At the r2SCAN+rVV10 on rescaled rev-vdW-DF2 geometries level, a single Ag-for-Al substitution in the surface plane of RhAl(110) with mixed Al/Rh termination (remark: the same calculation in rev-vdW-DF2 missed its lab check on pure metals) shows an Ag-for-Al substitution energy vs. solid silver and aluminum of 2.07 eV and an E_seg (vs. equivalent site 4.3 Å deep, negative when this site is preferred) of -0.95 eV. At the optB86b-vdW on r2SCAN geometries level, a Mg atom occupying a Ru lattice site in RuAl (space group Pm-3m, cubic) (chemical potentials bounded by the elemental phases or spontaneous vacancy formation, competing compounds not considered) (remark: not checked against measurements) shows a dissolution energy of Mg from bulk Mg (Ru-rich) of 0.78 eV and a dissolution energy of Mg from bulk Mg (Al-rich) of -0.48 eV. According to transition-state theory with Eckart tunneling on r2SCAN-D4//ωB97X-D3(BJ), the gas-phase conversion of MoCl5 to Mo(CH3O)Cl4 via protonolysis by CH3OH with release of HCl (remark: the same calculation in ωB97M-V missed its lab check on rates) has a common logarithm of the high-pressure limiting rate coefficient in cm³ molecule⁻¹ s⁻¹ at 100 °C of -13.1, a common logarithm of the high-pressure limiting rate coefficient in cm³ molecule⁻¹ s⁻¹ at 200 °C of -13.4, a common logarithm of the high-pressure limiting rate coefficient in cm³ molecule⁻¹ s⁻¹ at 300 °C of -13.5 and a common logarithm of the high-pressure limiting rate coefficient in cm³ molecule⁻¹ s⁻¹ at 400 °C of -13.6. According to PW6B95-D3(BJ)//ωB97X-D3(BJ), the gas-phase addition WO2Cl2 + N2H4 → WO(NH2NH)(OH)Cl2 (remark: not checked against measurements) has a heat of reaction ΔH at 298 K of -65.2 kJ/mol. At the r2SCAN+rVV10 level, wurtzite AlN with Sr on 4.17% of the cation sites and Si on 4.17% of the cation sites (stress-free, one quasi-random Al44Sr2Si2N48 cell) shows an average Bader charge of Al of 2.50 e, an average Bader charge of Sr of 1.40 e, an average Bader charge of Si of 3.15 e and an average Bader charge of N of -2.48 e. According to ωB97M-V//r2SCAN+rVV10, TiCl4 on hydroxylated monoclinic ZrO2(-111) with 4.5 bridging OH per nm² (undissociated, 0.75 molecules/nm²) (remark: not checked against measurements; a bond of the surface opens) has an electronic adsorption energy ΔE_ads, exothermic negative of -3.04 eV. According to r²SCAN, a Zn atom (neighbours O at 2.02, 2.04, 2.08, 2.13, 2.35 and 2.36 Å; nearest metal Zn at 2.71 Å; 2.47 Å from the defect) at interstitial H (charge +1; as a hydroxyl; nearest metals Zn at 2.4 Å, Zn at 2.4 Å, Zn at 2.5 Å, Zn at 2.7 Å and Zn at 2.8 Å) in amorphous mixed oxide of indium, gallium and zinc in the atomic proportions 1:1:4 (remark: not checked against measurements; a learned potential made the glass; without the cell's charged background, about 0.2 eV higher per unit of positive charge; with the core hole its sign may differ) has a Zn 1s binding energy shift without final-state effects, relative to the Zn average in the defect-free film of -0.53 eV and an initial-state zinc 1s core-electron binding energy minus that of the same atom without the defect of -0.32 eV. At the B3LYP-D4/C-PCM level, the second transition state in the aqueous cleavage of the Si-O bond of SiH(OH)2-OSiH3 (a cluster model of hydrogen silsesquioxane) by H3PO4 (3 further explicit waters, etchant at 1 mol/L, associative path; at this point: H transfer) shows a Si–O(leaving group) distance of 1.849 angstrom and an unsigned wavenumber of the imaginary mode of 470 cm-1.